Computed values

r2SCAN meta-GGA gives the (11-20) Ba5Sr2 surface (R-3m) (6.8 Å slab) a mean nearest-neighbor separation of 4.125 Å, a height difference between the highest and lowest nuclei in the film of 3.559 Å and a minimum distance between any two atoms of 3.996 Å. r2SCAN meta-GGA predicts that the (010) MgPt2Si2 surface (C2/m) (3.4 Å slab) has a mean nearest-neighbor separation of 2.427 Å, a height difference between the highest and lowest nuclei in the film of 3.003 Å and a minimum distance between any two atoms of 2.325 Å. r2SCAN meta-GGA predicts that the (110) ScZrRuIn surface (P4mm) (6.8 Å slab) has a mean nearest-neighbor separation of 2.818 Å, a height difference between the highest and lowest nuclei in the film of 4.830 Å and a minimum distance between any two atoms of 2.633 Å. HSE06 hybrid DFT predicts that the (100) In2AlAsSb2 surface (I-4m2) (8.8 Å slab) has a mean nearest-neighbor separation of 2.654 Å, a height difference between the highest and lowest nuclei in the film of 7.286 Å and a minimum distance between any two atoms of 2.608 Å. r2SCAN meta-GGA predicts that the (001) Sr2PdO3 surface (Immm) (12.7 Å slab) has a mean nearest-neighbor separation of 2.188 Å, a height difference between the highest and lowest nuclei in the film of 10.51 Å and a minimum distance between any two atoms of 2.003 Å. r2SCAN meta-GGA predicts that the (110) Sc3NiZn2 surface (P4/mmm) (9.1 Å slab) has a mean nearest-neighbor separation of 2.689 Å, a height difference between the highest and lowest nuclei in the film of 7.076 Å and a minimum distance between any two atoms of 2.520 Å. r2SCAN meta-GGA gives the (101) surface of Ba4AgIn (P4/mmm) (15.9 Å film) a mean nearest-neighbor separation of 3.327 Å, a height difference between the highest and lowest nuclei in the film of 14.80 Å and a minimum distance between any two atoms of 3.101 Å. r2SCAN meta-GGA gives the (101) Sc3PtNi2 surface (P4/mmm) (12.0 Å slab) a mean nearest-neighbor separation of 2.662 Å, a height difference between the highest and lowest nuclei in the film of 10.91 Å and a minimum distance between any two atoms of 2.498 Å. DFT (PBEsol) gives the (110) Ti4NbCo5 surface (P4/mmm) (8.2 Å slab) a mean nearest-neighbor separation of 2.431 Å, a height difference between the highest and lowest nuclei in the film of 6.405 Å and a minimum distance between any two atoms of 2.312 Å. r2SCAN meta-GGA gives the (110) Pt4Pd5Zn surface (Pmmm) (4.5 Å slab) a mean nearest-neighbor separation of 2.663 Å, a height difference between the highest and lowest nuclei in the film of 2.504 Å and a minimum distance between any two atoms of 2.643 Å. DFT (PBEsol) gives the (0001) Pd3Se2 surface (R32) (13.0 Å slab) a mean nearest-neighbor separation of 2.492 Å, a height difference between the highest and lowest nuclei in the film of 11.50 Å and a minimum distance between any two atoms of 2.432 Å. r2SCAN meta-GGA predicts that the (010) Ta4TiC5 surface (Immm) (4.4 Å slab) has a mean nearest-neighbor separation of 2.134 Å, a height difference between the highest and lowest nuclei in the film of 2.306 Å and a minimum distance between any two atoms of 2.109 Å.